When the (100) surface of TiB (space group Cmcm) (8.1 Å film) is calculated with GGA-PBEsol, the WF is 3.86 eV.
When rhombohedral Al1 Zn4(0001) (space group R-3m) (t_film = 10.9 Å) is calculated with GGA-PBEsol, the WF is 4.36 eV.
We ran GGA-PBEsol on monoclinic Cu2 In5 Sr1(010) (space group C2/m) (t_film = 7.8 Å) and found that its WF is 4.01 eV.
When the (11-20) surface of CaYPd4Al2 (space group P-6m2) (6.5 Å film) is calculated with r2SCAN meta-GGA, the WF is 3.73 eV.
We ran r2SCAN meta-GGA on orthorhombic Co5 Ge1 Mn6(010) (space group Cmmm) (t_film = 6.0 Å) (remark: doubtful) and found that its WF is 4.48 eV.
We ran HSE06 hybrid DFT on trigonal Co3 Ni2 Rh1(11-20) (space group P3m1) (t_film = 6.3 Å) and found that its WF is 4.18 eV.
When orthorhombic Ba1 Se1 Te1(010) (space group Imm2) (t_film = 11.0 Å) is calculated with GGA-PBEsol, the WF is 4.33 eV.
When orthorhombic Al2 Au1 Ca1(001) (space group Cmcm) (t_film = 14.0 Å) is calculated with TM, the WF is 4.13 eV.
We ran MS0 on a (010) film of LaIrAl (about 8 Å thick (on the ordered crystal's own axes), with Ga for the outermost Al) and found that its WF is 3.03 eV.
When a film with its surfaces parallel to the (100) planes of Au1 Bi2 In8 (about 8 Å thick, orientation given in the ordered crystal's axes, with silver in place of the outermost indium) is calculated with r2SCAN meta-GGA, the WF is 4.05 eV.
When the (10-11) surface of La2Pd6Al (space group R-3m) (9.6 Å film) is calculated with optB86b-vdW, the WF is 3.96 eV.
When the (110) surface of Mg8La (space group I4/mmm) (6.8 Å film) is calculated with mBEEF, the WF is 3.51 eV.
We ran HSE06 hybrid DFT on the (110) surface of WMoGe4 (space group P4/mmm) (7.0 Å film) and found that its WF is 4.42 eV.
When tetragonal Cu1 Ru2 Ti3(110) (space group P4/mmm) (t_film = 8.6 Å) is calculated with HSE06 hybrid DFT, the WF is 4.52 eV.
When tetragonal As2 Se1 Si1 Y4(100) (space group I-4m2) (t_film = 14.3 Å) is calculated with GGA-PBEsol, the WF is 3.94 eV.
We ran GGA-PBEsol on a (100) film of Zr2Ge (about 8 Å thick, with Si for the outermost Ge) and found that its WF is 3.57 eV.
When tetragonal In1 Zn1 Zr2(110) (space group P4/mmm) (t_film = 8.6 Å) is calculated with GGA-PBEsol, the WF is 3.85 eV.
When a film with its surfaces parallel to the (111) planes of Al3 Ti1 (around 11 angstroms thick, outermost aluminum swapped out for platinum) is calculated with HSE06 hybrid DFT, the WF is 4.41 eV.
We ran rev-vdW-DF2 on tetragonal Mg1 Rh2 Ta1(100) (space group I4/mmm) (t_film = 6.3 Å) and found that its WF is 4.66 eV.
When tetragonal Cu1 Mo1 Zr2(110) (space group P4/mmm) (t_film = 9.4 Å) is calculated with DFT-LDA, the WF is 3.98 eV.
When a film with its surfaces parallel to the (001) planes of Ge4 Ir2 Ni1 (slab thickness of about 11 Å, surface indexed in the ordered cell) is calculated with r2SCAN meta-GGA, the WF is 4.75 eV.
We ran r2SCAN meta-GGA on hexagonal Au1 Ir2 Mg3 Y3(10-10) (space group P-62m) (t_film = 19.1 Å) and found that its WF is 2.98 eV.
We ran r²SCAN+rVV10 on tetragonal Ge1 Pd2(100) (space group I4/mmm) (t_film = 13.9 Å) and found that its WF is 4.76 eV.
When Cl at the Se position (site 2 of 3) in a sheet of Mo2 S1 Se3 (1 in every 18 substituted) is calculated with optB88-vdW (remark: doubtful), the WF is 4.28 eV.
When tetragonal Hf1 Mn2 P2(100) (space group I4/mmm) (t_film = 3.8 Å) is calculated with PBEsol+SOC, the WF is 4.47 eV.
We ran HISS on rhombohedral Ga1 Pd2 Rh1 Sc4(10-10) (space group R-3m) (t_film = 5.3 Å) and found that its WF is 3.34 eV.
When the (11-20) surface of Sc2BiTe (space group R-3m) (6.2 Å film) is calculated with DFT-LDA, the WF is 3.94 eV.
When a film with its surfaces parallel to the (110) planes of Ba1 Ga1 Pd1 (about 10 Å thick, orientation given in the ordered crystal's axes, with strontium in place of the outermost barium) is calculated with WC, the WF is 1.78 eV.
When the (10-10) surface of AuAg5 (space group P-62m) (17.1 Å film) is calculated with r2SCAN meta-GGA, the WF is 4.13 eV.
When the (110) surface of AgInSn2 (space group P4/mmm) (7.0 Å film) is calculated with r²SCAN+SOC, the WF is 4.31 eV.
We ran DFT-LDA on the (100) surface of TiCo (space group Pnma) (13.0 Å film) and found that its WF is 3.65 eV.
We ran r2SCAN meta-GGA on the (100) surface of LaFeGe3 (space group I4mm) (8.6 Å film) (remark: doubtful) and found that its WF is 3.81 eV.